With r2SCAN with HSE06's shift, we obtain for a-Te-S-Ge (15 at.% S and 7 at.% Ge, balance Te) (remark: a learned potential made the glass) a refractive index at 1550 nm of 4.362.
Calculations on a-Se-Te-Ge (20 at.% Te and 5 at.% Ge, balance Se) with r2SCAN with HSE06's shift (remark: a learned potential made the glass) yield a refractive index at 1550 nm of 3.096.
With r2SCAN with HSE06's shift, we obtain for a-Se-Ge-Si (28 at.% Ge and 23 at.% Si, balance Se) (remark: a learned potential made the glass) a refractive index at 1550 nm of 2.898.
With r2SCAN with HSE06's shift, we obtain for a-Ge-As-Se (34 at.% As and 31 at.% Se, balance Ge) (remark: a learned potential made the glass) a refractive index at 1550 nm of 3.696.
Calculations on amorphous Ge50S50 with r2SCAN with HSE06's shift (remark: a learned potential made the glass) yield a refractive index at 1550 nm of 3.261.